DFT results

first intermediate in the aqueous cleavage of the Si-Si bond of SiH-Si across the dimer of a nine-atom cage cut from Si(100) and capped with H (a cluster model of silicon) by HF2⁻, 3 further explicit waters, etchant at 1 mol/L, associative path; at this point: adduct
functional: B3LYP-D4/C-PCM
length of the Si–Si bond to the leaving group: 2.375 angstrom
new-bond length d(Si–F): 1.915 angstrom
angle θ between the newly formed bond and the bond to the leaving group (LG): 85 °